First-principles data

compound	system	functional	remark	rise of the departing fragment at 16.3 fs [Å]	rise of the departing fragment at 32.8 fs [Å]	rise of the departing fragment at 56.8 fs [Å]	rise of the departing fragment at 92.8 fs [Å]	rise of the departing fragment at 127.3 fs [Å]	rise of the departing fragment at 157.3 fs [Å]
rearranged form of amorphous HfO2 with F, then modified (added HF: 1.7 per nm²)	recoil ejection of HfF from the surface, kick along the outward normal to the group HfF as a whole, which has 4 Hf-F and 1 Hf-O bonds to the surface and whose Hf lies 1.84 Å below the highest atom, 1.19 nm² cell at 0 K, one trajectory after a recoil of 12.23 eV, the departing fragment being the kicked atoms with any ligands that hung on them, less any that have broken away	r²SCAN molecular dynamics	may be off, as the trajectory didn't conserve energy well; a learned potential made the glass	0.54	1.01	1.50	2.01	2.52	3.02